Computed values

| formula | case | method | remark | result |
|---|---|---|---|---|
| 2H-WS2 (space group P63/mmc) with Tc replacing 4.17% of the W atoms (7.7×10²⁰ cm⁻³) | bulk, supercell with neutral dopants, fixed undoped r2SCAN+rVV10 lattice, Wyckoff site symmetry mm2, spin-orbit coupling omitted | LAK on r2SCAN+rVV10 geometries | not checked against measurements; another form is close in energy, and other methods may prefer it; the conduction band edge is ill-defined | change in energy on doping of the lowest minority-spin level arising from the splitting of the conduction band edge -0.203 eV; weight of the conduction band minimum (CBM) state in its lowest split level, minority spin 20 %; shift of the second-lowest minority-spin CBM-derived level upon doping -0.082 eV; minority-spin spectral weight carried by the second-lowest level arising from the splitting of the conduction band minimum (CBM) 15 %; third-lowest conduction band edge sublevel shift on doping (minority spin) 0.007 eV; w3 of the split conduction band minimum (minority spin) 40 % |
| heavily carbon-doped AlP (F-43m, 1.5×10²¹ dopant atoms/cm³ on 6.25% of the aluminum sites) | non-SOC calculation, ordered array of neutral impurities, host at its undoped r2SCAN lattice constants | LAK on r2SCAN geometries | not checked against measurements | ΔE on doping (lowest sublevel of the split CB edge, majority spin) -0.044 eV; share of spectral weight held by the lowest level resulting from the splitting of the majority-spin CBM 90 %; 2nd-lowest majority-spin CBM sublevel shift (doped minus undoped) 1.443 eV; majority-spin spectral weight of the second-lowest split conduction-band-edge level 8 % |
| bulk Ge (Fd-3m) containing Mn_Ge defects at a site fraction of 1.56% (6.8×10²⁰ cm⁻³) | non-SOC calculation, ordered array of neutral impurities, host at its undoped r2SCAN lattice constants, conduction band edge defined at L | DFT-r2SCAN | not checked against measurements; its carriers are neither clearly free nor bound | ΔE on doping (lowest sublevel of the split CB edge, majority spin) -0.007 eV; share of spectral weight held by the lowest level resulting from the splitting of the majority-spin CBM 12 %; 2nd-lowest majority-spin CBM sublevel shift (doped minus undoped) 0.070 eV; majority-spin spectral weight of the second-lowest split conduction-band-edge level 67 %; change on doping of the energy of the third-lowest level split off the conduction band edge, majority-spin channel 0.311 eV; majority-spin spectral weight of the third-lowest split conduction-band-edge level 12 % |